Simulation summary

Compound  Symmetry  System  Functional  Remark  Result
S₆Se₂Sn₃Ta  Pm  2D slab, 2-layer stack  DFT-LDA  -  near-Fermi-level density of states (DOS, window half-width ≈ 0.2 eV) 0.148 states/eV per atom
Mg2ScSn3  Cmmm  (100) surface, 4.5 Å film  hybrid DFT (HSE06)  doubtful  near-Fermi-level density of states (DOS, window half-width ≈ 0.2 eV) 0.626 states/eV per atom
AgNi₂Zr₂  P4/mbm  -  DFT-LDA  -  near-Fermi-level density of states (DOS, window half-width ≈ 0.2 eV) 0.774 states/eV per atom
NiPt₃  R3̄m  (112̄0)-oriented surface, 4.1 Å thin film  DFT (r2SCAN)  -  near-Fermi-level density of states (DOS, window half-width ≈ 0.2 eV) 0.863 states/eV per atom; electron spin polarization in an energy window around EF -61.36 %; largest local spin magnetic moment μ_spin 1.113 Bohr magnetons
GeMnTe₃  R3̄  2D slab, 2-layer stack  rVV10  doubtful: this method may have relaxed the cell to another structure than the given one  near-Fermi-level density of states (DOS, window half-width ≈ 0.2 eV) 0.327 states/eV per atom; electron spin polarization in an energy window around EF 57.74 %; largest local spin magnetic moment μ_spin 3.259 Bohr magnetons
LaNiRuGe2  I-4m2  -  DFT-LDA  -  near-Fermi-level density of states (DOS, window half-width ≈ 0.2 eV) 0.617 states/eV per atom
Hg₂La  P6/mmm  (112̄0)-oriented surface, 5.0 Å thin film  rev-vdW-DF2  -  near-Fermi-level density of states (DOS, window half-width ≈ 0.2 eV) 1.337 states/eV per atom
Bi₂GaIn₆  C2/m  (110)-oriented surface, 9.3 Å thin film  DFT (PBEsol)  -  near-Fermi-level density of states (DOS, window half-width ≈ 0.2 eV) 0.451 states/eV per atom
Ca2Pd4InSn  -  (10-10) film, about 8 Å thick, with Eu for the outermost Ca  hybrid DFT (HSE06)  -  near-Fermi-level density of states (DOS, window half-width ≈ 0.2 eV) 0.407 states/eV per atom; electron spin polarization in an energy window around EF -3.08 %; largest local spin magnetic moment μ_spin 6.977 Bohr magnetons
BPt₂  Fddd  (010)-oriented surface, 4.3 Å thin film  hybrid DFT (HSE06)  doubtful  near-Fermi-level density of states (DOS, window half-width ≈ 0.2 eV) 0.458 states/eV per atom
In₈Zn  I4/mmm  (100)-oriented surface, 9.9 Å thin film  DFT (r2SCAN)  doubtful  near-Fermi-level density of states (DOS, window half-width ≈ 0.2 eV) 0.454 states/eV per atom
NTiW  I4₁md  (110)-oriented surface, 8.9 Å thin film  r²SCAN+SOC  -  near-Fermi-level density of states (DOS, window half-width ≈ 0.2 eV) 0.715 states/eV per atom